Ta at the coincidence interface of Ir(111) with N-terminated TiN(111), most stable site, one solute atom per 1.02 nm², matched at 16:13 surface cells, rotated by 13.9°, TiN strained by 0.8% and 0.8%
functional: r²SCAN
remark: an idealized interface, with no sites tried inside the TiN
shortest Ta-N distance from the solute: 2.10 Å
shortest Ta-Ir distance from the solute: 2.62 Å
Bader charge of the Ta solute: 2.02 e
Hirshfeld magnetic moment of the Ta solute: 0.00 μB
Voronoi volume of the Ta solute: 13.5 Å³